Calculated properties

With LDA, we obtain for Sr₃CoPtO₆ (space group R3̄c) a maximum site-projected spin moment of 2.482 μB.
Calculations on ErZrBi (space group P4/nmm) (P = 6 GPa) with GGA-PBEsol (remark: doubtful: the cells may be in different spin or electronic states, so their differences needn't come from the stated change) yield a magnetic moment of 0.81 μB per atom.
With HSE06, we obtain for Mg₄TiSnO₈ (space group P1̄) (biaxially strained by -1.5% in the (001) plane, cell otherwise fixed) a calculated band gap E_g of 4.41 eV.
With RPA@r2SCAN, we obtain for Cu₃In₂Sb (space group P4/mmm) an E_form of 0.16 eV per atom.
With GGA-PBEsol, we obtain for Rh₅Co (space group P4/mmm) (-3% axial strain in the [001] direction) a calculated band gap E_g of 0.00 eV.
With HSE06, we obtain for HfMoW₂O₁₀ (space group Cm) a calculated band gap E_g of 0.00 eV.
Calculations on Zr3S4Te2 (space group C2/m) with optB88-vdW yield an E_form of -1.52 eV per atom.
Measurements on unstrained CdSe (P63mc) find an electron mass of 0.13 m_e (at Γ). Calculations on wurtzite cadmium selenide (space group P6₃mc) (under +2.25% shear between [112̄0] and [0001]) with HSE06 yield a CBM effective mass of 0.11 m0.
Calculations on Hf3Zr3GaBi2 (space group P-62m) with GGA-PBEsol yield a DOS within ~0.2 eV of E_F of 0.376 states/eV per atom.
Calculations on C₄H₉NO₄Te (space group Pc) with HSE06+D3 yield a calculated E_g (direct) of 4.411 eV.
Calculations on RbCuAg₂Se₂ (space group C2/m) with r2SCAN+D3(BJ)-ATM yield a static relative permittivity of 6.9.
With r2SCAN+D3(BJ), we obtain for Hf4VSSe9 (space group P3m1) a mean atomic volume of 24.0 Å^3/atom.